PbGe2SSeTe (I4mm)
functional: r2SCAN meta-GGA
hole mass (harmonic mean over directions): 0.101 m_e

palladium platinum silver sulfide (Pd<sub>3</sub>PtAg<sub>2</sub>S<sub>6</sub>) (P-3m1)
functional: LMBJ
theoretical band gap: 1.1 eV

ordered Sc<sub>0.5</sub>In<sub>0.5</sub>N (R-3m), at 4 GPa
functional: HSE06 hybrid DFT
theoretical smallest direct gap: 4.009 eV

Ir2PdPtO8 (Immm)
functional: r2SCAN meta-GGA
density of states within about 0.4 eV of the Fermi level: 0.585 states/eV per atom
highest zone-centre vibration of the computed cell: 763.9 cm⁻¹

manganese gallium silicide (MnGaSi) (P4/nmm)
functional: r2SCAN meta-GGA
volume: 12 Å³/atom

ordered Ga<sub>0.25</sub>Al<sub>0.75</sub>N (R-3m), +0.75% uniaxial strain along [1-100]
functional: PET-OMat-S (machine-learned potential)
mean lattice thermal conductivity at 300 K: 14.43 W/(m K)
lattice thermal conductivity across the c axis at 300 K: 17.29 W/(m K)
lattice thermal conductivity along the c axis at 300 K: 8.688 W/(m K)
mean lattice thermal conductivity at 300 K with a single isotope of each element: 14.48 W/(m K)

BaAlAu<sub>2</sub>Zn intermetallic (I-4m2)
functional: HSE06 hybrid DFT
remark: without LO-TO splitting
top optical phonon: 222 cm-1

CaYIr2Al (C2)
functional: DFT (PBEsol)
lattice constant a: 6.983 Å
lattice constant b: 8.630 Å
lattice constant c: 3.997 Å
density: 9.083 g/cm³
mean distance to the nearest neighbour: 2.690 Å
mean distance from Y to its 15 nearest neighbours: 3.261 Å